Simulation summary

PBEsol with spin–orbit coupling predicts that WRu₃ [P6̄m2, no. 187] has a plasma frequency ωp of 6.8 eV, a root-mean-square Fermi velocity of 0.48 ×10⁶ m/s, a logarithmic average phonon frequency ω_log of 19 meV, an Allen–Dynes root-mean-square phonon frequency ω2 of 21 meV, a product λ⟨ω²⟩ of electron-phonon coupling strength and mean-square phonon energy of 320 meV² and a phonon energy at 50% of the integrated e-ph coupling strength λ of 20 meV.
DFT (r2SCAN) predicts that η-AuSn₄ [Ccce, no. 68] has a plasma frequency along the a axis of 5.7 eV, a plasma energy ħω_p in the b direction of 5.4 eV and a c-axis plasma frequency of 5.4 eV.
PBEsol with spin–orbit coupling predicts that full-Heusler ScPd₂Sn has a plasma frequency ωp of 4.3 eV, a root-mean-square Fermi velocity of 0.53 ×10⁶ m/s, a logarithmic average phonon frequency ω_log of 7.2 meV, an Allen–Dynes root-mean-square phonon frequency ω2 of 9.7 meV, a product λ⟨ω²⟩ of electron-phonon coupling strength and mean-square phonon energy of 71 meV² and a phonon energy at 50% of the integrated e-ph coupling strength λ of 7.2 meV.
DFT (r2SCAN) predicts that CaNi₂Si [P6₃/mmc, no. 194] has a plasma frequency along the a axis of 6.6 eV and a c-axis plasma frequency of 2.7 eV.
DFT (r2SCAN) predicts that Y₄PdGa₁₂ [Im3̄m, no. 229] has a plasma frequency ωp of 3.6 eV, a root-mean-square Fermi velocity of 0.65 ×10⁶ m/s, a density of states at the Fermi level for both spins of 0.22 per eV per atom, an EPC constant λ of 0.31, an electron-phonon coupling parameter for transport of 0.30 and an energy below which phonons contribute 50% of the transport coupling constant λtr of 16 meV.
DFT (PBEsol) gives Co₂Ni [Cmcm, no. 63] a Drude plasma energy ħω_p in the majority-spin channel of 4.9 eV, a Fermi-level DOS of majority-spin electrons of 0.16 per eV per atom, an EPC constant λ (majority spin) of 0.063, a transport EPC parameter in the majority spin channel of 0.061, a Drude plasma energy ħω_p in the minority-spin channel of 2.5 eV and a minority-spin density of states at the Fermi level of 0.72 per eV per atom.
DFT (r2SCAN) predicts that Y3Ir2AuIn3 [P-62m] has a plasma frequency ωp of 4.0 eV, a root-mean-square Fermi velocity of 0.42 ×10⁶ m/s, a density of states at the Fermi level for both spins of 0.76 per eV per atom, an EPC constant λ of 0.64, an electron-phonon coupling parameter for transport of 0.62 and an energy below which phonons contribute 50% of the transport coupling constant λtr of 11 meV.
DFT (r2SCAN) gives YHg₃ [P6₃/mmc, no. 194] a plasma frequency ωp of 5.2 eV, a root-mean-square Fermi velocity of 0.73 ×10⁶ m/s, a density of states at the Fermi level for both spins of 0.45 per eV per atom, an EPC constant λ of 0.60, an electron-phonon coupling parameter for transport of 0.61 and an energy below which phonons contribute 50% of the transport coupling constant λtr of 6.3 meV.